First-principles data

Bi2FeInO6 [R3] by r2SCAN+U => occupation n_6s per Bi atom 1.7, Bi 6s-band center vs. VBM (occupied states) -8.25 eV, occupation n_6p per Bi atom 1.3, Bi 6p-band center vs. VBM (occupied states) -3.41 eV, occupation n_3d per Fe atom 5.6, Fe 3d-band center vs. VBM (occupied states) -5.65 eV
CaYNi$_4$ [F$\bar{4}$3m, No. 216] by r²SCAN => occupation n_4d per Y atom 2.5, DOS-weighted average of E − E$_F$ over occupied Y 4d states -2.38 eV, occupation n_3d per Ni atom 8.9, DOS-weighted average of E − E$_F$ over occupied Ni 3d states -1.75 eV
Hf10Ga6C [P-31m] by r²SCAN => occupation n_2p per C atom 3.3, DOS-weighted average of E − E$_F$ over occupied C 2p states -3.41 eV
La5Rh4Si10 [P4/mbm] by r²SCAN => occupation n_3p per Si atom 2.7, DOS-weighted average of E − E$_F$ over occupied Si 3p states -2.83 eV
Ir2PtZn6 [P6/mmm] by r²SCAN => occupation n_5d per Ir atom 8.5, DOS-weighted average of E − E$_F$ over occupied Ir 5d states -2.64 eV, occupation n_5d per Pt atom 9.3, DOS-weighted average of E − E$_F$ over occupied Pt 5d states -3.61 eV, occupation n_3d per Zn atom 10, DOS-weighted average of E − E$_F$ over occupied Zn 3d states -7.77 eV
C$_2$H$_4$LiO$_5$P [P2$_1$/c, No. 14] by r2SCAN+rVV10 => occupation n_2p per O atom 4.9, O 2p-band center vs. VBM (occupied states) -2.82 eV
Zr$_2$ON$_2$ [P1, No. 1] by r²SCAN => occupation n_4d per Zr atom 1.9, Zr 4d-band center vs. VBM (occupied states) -3.07 eV, occupation n_2p per O atom 4.9, O 2p-band center vs. VBM (occupied states) -3.81 eV, occupation n_2p per N atom 4.2, N 2p-band center vs. VBM (occupied states) -1.98 eV
Ba$_2$PdPaS$_5$ [Cmc2$_1$, No. 36] by r2SCAN+rVV10 => occupation n_5p per Ba atom 6.0, DOS-weighted average of E − E$_F$ over occupied Ba 5p states -12.72 eV, occupation n_4d per Pd atom 9.0, DOS-weighted average of E − E$_F$ over occupied Pd 4d states -2.65 eV, occupation n_6d per Pa atom 2.8, occupation n_5f per Pa atom 1.7
C$_6$H$_4$CuNO$_2$ [Fdd2, No. 43] by r2SCAN+rVV10 => occupation n_2p per C atom 2.4, C 2p-band center vs. VBM (occupied states) -6.37 eV, occupation n_2p per O atom 4.7, O 2p-band center vs. VBM (occupied states) -4.88 eV
YScAu$_2$Si$_2$ [P3m1, No. 156] by r²SCAN => occupation n_3p per Si atom 3.3, DOS-weighted average of E − E$_F$ over occupied Si 3p states -3.80 eV
SrNi2S4 [P21/m] by r²SCAN => occupation n_3d per Ni atom 8.7, Ni 3d-band center vs. VBM (occupied states) -1.40 eV, occupation n_3p per S atom 4.7, S 3p-band center vs. VBM (occupied states) -3.61 eV
C20H40Ag2N2O6S8 [P-1] by r2SCAN+rVV10 => occupation n_2p per N atom 1.8, N 2p-band center vs. VBM (occupied states) -8.37 eV, occupation n_1s per H atom 0.7, H 1s-band center vs. VBM (occupied states) -5.99 eV, occupation n_3p per S atom 4.0, S 3p-band center vs. VBM (occupied states) -3.28 eV
LuPt2Si2 [I4/mmm] by r²SCAN => occupation n_3p per Si atom 3.0, DOS-weighted average of E − E$_F$ over occupied Si 3p states -4.68 eV
La$_2$Rh$_2$Ga [Cmce, No. 64] by r²SCAN => occupation n_4s per Ga atom 1.2, DOS-weighted average of E − E$_F$ over occupied Ga 4s states -7.00 eV, occupation n_4p per Ga atom 2.1, DOS-weighted average of E − E$_F$ over occupied Ga 4p states -2.55 eV
ZrFe$_4$In [F$\bar{4}$3m, No. 216] by r²SCAN => occupation n_5p per In atom 2.7, DOS-weighted average of E − E$_F$ over occupied In 5p states -3.25 eV
SrGaGe3 [P21/m] by r²SCAN => occupation n_4s per Ga atom 1.1, DOS-weighted average of E − E$_F$ over occupied Ga 4s states -7.34 eV, occupation n_4p per Ga atom 2.1, DOS-weighted average of E − E$_F$ over occupied Ga 4p states -4.23 eV, occupation n_4s per Ge atom 1.4, DOS-weighted average of E − E$_F$ over occupied Ge 4s states -9.06 eV
BaSr$_5$Te$_6$ [C2/m, No. 12] by r2SCAN+rVV10 => occupation n_5p per Ba atom 6.0, Ba 5p-band center vs. VBM (occupied states) -12.58 eV, occupation n_5s per Te atom 1.8, Te 5s-band center vs. VBM (occupied states) -9.64 eV, occupation n_5p per Te atom 5.4, Te 5p-band center vs. VBM (occupied states) -1.24 eV
ZrNb$_2$B$_6$ [P6/mmm, No. 191] by r²SCAN => occupation n_4d per Zr atom 3.0, DOS-weighted average of E − E$_F$ over occupied Zr 4d states -4.52 eV, occupation n_4d per Nb atom 4.1, DOS-weighted average of E − E$_F$ over occupied Nb 4d states -4.29 eV, occupation n_2p per B atom 2.5, DOS-weighted average of E − E$_F$ over occupied B 2p states -5.82 eV
Sn2O3 [C2/m] by r2SCAN+rVV10 => occupation n_5s per Sn atom 1.1, Sn 5s-band center vs. VBM (occupied states) -5.63 eV, occupation n_5p per Sn atom 1.1, Sn 5p-band center vs. VBM (occupied states) -4.23 eV, occupation n_2p per O atom 5.0, O 2p-band center vs. VBM (occupied states) -3.88 eV
CsTiP$_2$O$_7$ [P2$_1$/c, No. 14] by r2SCAN+U => occupation n_2p per O atom 4.9, O 2p-band center vs. VBM (occupied states) -5.13 eV
Ca$_2$Cu$_4$SnAs$_3$ [P$\bar{4}$m2, No. 115] by r²SCAN => occupation n_4s per As atom 1.7, DOS-weighted average of E − E$_F$ over occupied As 4s states -11.41 eV, occupation n_4p per As atom 4.3, DOS-weighted average of E − E$_F$ over occupied As 4p states -3.59 eV
Ni$_2$Pd$_4$Zn [C2/m, No. 12] by r²SCAN => occupation n_3d per Ni atom 8.7, DOS-weighted average of E − E$_F$ over occupied Ni 3d states -1.88 eV, occupation n_4d per Pd atom 9.4, DOS-weighted average of E − E$_F$ over occupied Pd 4d states -2.91 eV, occupation n_3d per Zn atom 10, DOS-weighted average of E − E$_F$ over occupied Zn 3d states -7.13 eV
BaPtO3 [C2/m] by r²SCAN => occupation n_5p per Ba atom 5.9, Ba 5p-band center vs. VBM (occupied states) -11.55 eV, occupation n_5d per Pt atom 7.7, Pt 5d-band center vs. VBM (occupied states) -3.98 eV, occupation n_2p per O atom 5.0, O 2p-band center vs. VBM (occupied states) -3.41 eV
BaSr2Ga [I4/mmm] by r²SCAN => occupation n_5p per Ba atom 6.0, DOS-weighted average of E − E$_F$ over occupied Ba 5p states -14.14 eV, occupation n_4s per Ga atom 1.8, DOS-weighted average of E − E$_F$ over occupied Ga 4s states -5.67 eV, occupation n_4p per Ga atom 3.0, DOS-weighted average of E − E$_F$ over occupied Ga 4p states -1.05 eV
Sm2UN4 [Pbam] by r²SCAN => occupation n_5d per Sm atom 1.5, Sm 5d-band center vs. VBM (occupied states) -2.44 eV, occupation n_6d per U atom 1.9, U 6d-band center vs. VBM (occupied states) -3.01 eV, occupation n_5f per U atom 2.7, U 5f-band center vs. VBM (occupied states) -1.48 eV
Ba$_3$PtGa$_2$ [C2/c, No. 15] by r²SCAN => occupation n_5p per Ba atom 6.0, DOS-weighted average of E − E$_F$ over occupied Ba 5p states -14.18 eV, occupation n_5d per Pt atom 9.3, DOS-weighted average of E − E$_F$ over occupied Pt 5d states -3.00 eV, occupation n_4s per Ga atom 1.4, DOS-weighted average of E − E$_F$ over occupied Ga 4s states -6.07 eV
Sr2PdAu4Ge3 [P-4m2] by r²SCAN => occupation n_4d per Pd atom 9.5, DOS-weighted average of E − E$_F$ over occupied Pd 4d states -2.22 eV, occupation n_5d per Au atom 9.6, DOS-weighted average of E − E$_F$ over occupied Au 5d states -4.98 eV, occupation n_4s per Ge atom 1.7, DOS-weighted average of E − E$_F$ over occupied Ge 4s states -8.60 eV
La5In3S [P-1] by r²SCAN => occupation n_5p per In atom 2.2, DOS-weighted average of E − E$_F$ over occupied In 5p states -1.11 eV, occupation n_3p per S atom 4.4, DOS-weighted average of E − E$_F$ over occupied S 3p states -4.31 eV
Cu$_3$O$_2$(AsF$_6$) [C2/m, No. 12] by r2SCAN+U+rVV10 => occupation n_3d per Cu atom 9.4, DOS-weighted average of E − E$_F$ over occupied Cu 3d states -3.33 eV, occupation n_4s per As atom 0.6, DOS-weighted average of E − E$_F$ over occupied As 4s states -13.06 eV, occupation n_4p per As atom 0.9, DOS-weighted average of E − E$_F$ over occupied As 4p states -9.29 eV
Ca$_2$NiCu$_3$Ge$_4$ [P$\bar{4}$m2, No. 115] by r²SCAN => occupation n_4p per Ge atom 3.4, DOS-weighted average of E − E$_F$ over occupied Ge 4p states -3.18 eV
LaAu$_2$Ge [P6$_3$/mmc, No. 194] by r²SCAN => occupation n_4s per Ge atom 1.6, DOS-weighted average of E − E$_F$ over occupied Ge 4s states -8.10 eV, occupation n_4p per Ge atom 3.0, DOS-weighted average of E − E$_F$ over occupied Ge 4p states -2.73 eV
Au2GaSb [R3m] by r²SCAN => occupation n_5d per Au atom 9.6, DOS-weighted average of E − E$_F$ over occupied Au 5d states -5.02 eV, occupation n_4s per Ga atom 1.5, DOS-weighted average of E − E$_F$ over occupied Ga 4s states -6.12 eV, occupation n_4p per Ga atom 2.0, DOS-weighted average of E − E$_F$ over occupied Ga 4p states -4.20 eV